Calculated properties

[LAK on r2SCAN geometries] underdense amorphous InGaZnO₄ of density 5.53 g/cm³, In atom (with a share of the trapped electrons; neighbours O at 2.18, 2.20, 2.22 and 2.25 Å; nearest metal In at 2.80 Å; 2.76 Å from the defect) at interstitial H (charge -1; as a hydroxyl; nearest metals Ga at 2.4 Å, In at 2.6 Å, In at 2.8 Å, Ga at 2.8 Å and In at 2.8 Å) (remark: such values missed their lab check, which had only other elements; a learned potential made the glass; the structure isn't a minimum in HSE06; metals trap two of the electrons, and in HSE06 such forms are almost never as stable as charge +1; includes a lasting rearrangement of the glass): ¹¹⁵In C_Q = -195 MHz, quadrupole asymmetry parameter η = 0.50